{"formula": "Hf5Zr2N7", "sg": "C2/m", "case": "at 3 GPa", "xc": "vdW-DF-cx", "DOS within ~0.4 eV of EF [states/eV per atom]": 0.293}
{"formula": "ZrSn3C4", "sg": "P-43m", "xc": "DFT-r2SCAN", "softest optical mode frequency at q = 0 (negative if unstable) [cm-1]": 131.4, "relative permittivity εr (electronic contribution, averaged over directions)": 10.14}